First-principles data

| Compound | Symmetry | Functional | Result |
|---|---|---|---|
| CdBe₄S₂Se₃ | I4̄m2 | DFT-PBEsol | hole mass (harmonic mean over directions) 0.711 m_e; shear modulus (Hill average) 41.32 GPa; Young's modulus (Hill average) 105.5 GPa; elastic constant C11 142.8 GPa; elastic constant C12 29.43 GPa |
| Ru₅CoNi₂ | I4/mmm | MS2 | density of states within about 0.2 eV of the Fermi level 0.980 states/eV per atom; spin polarisation near the Fermi level 0.57 %; largest spin moment on one atom 1.469 μB |
| RbAgC₂ | P4₂/mmc | PET-OMAD-S (machine-learned potential) | elastic constant C44 1.65 GPa; Poisson's ratio (Hill average) 0.302 |
| NiCoAl₄ | P3m1 | MS-B86bl | formation energy -0.2 eV/atom |